ZrSnS$_{4}$ (space group Pc), neutral Sn-on-Zr antisite, 24-atom supercell, referenced to the pure elements by r2SCAN => formation energy 4.76 eV
Ga$_{2}$AlN$_{3}$ (space group P3m1), neutral vacant N site (site 4 of 6), 48-atom supercell, referenced to the pure elements by PBEsol => formation energy 5.69 eV